O2PbZn (P4mm, No. 99) / rev-vdW-DF2 / lattice parameter a: 4.009 Å / c: 4.073 Å / D_calc: 7.726 g/cm3 / mean nearest-neighbour distance: 2.118 Å / minimum distance from O to its nearest neighbors: 2.033 Å / distance from O to its farthest first-shell neighbor: 2.033 Å
Ge2SbScTe5 (P3m1, No. 156) / PBEsol / mh* (harmonic average over directions): 0.119 m₀
Ti4Co7Ge6 (Im-3m), +6.75% shear strain between [110] and [001] / PBEsol / mean nearest-neighbour distance: 2.395 Å / minimum distance from Ti to its nearest neighbors: 2.605 Å / distance from Ti to its farthest first-shell neighbor: 2.803 Å
titanium orthosilicate (F-43m, No. 216) / GW (G₀W₀@PBE) / calculated minimum direct band gap: 7.103 eV